DFT results

crystal & space group & method & heat of formation [eV/atom] \\
\hline
Ca1 Mn2 Pt2 & I4/mmm & DFT (r2SCAN) & -0.7 \\
In3Ta5O17 & P-1 & DFT (r2SCAN) & -2.7 \\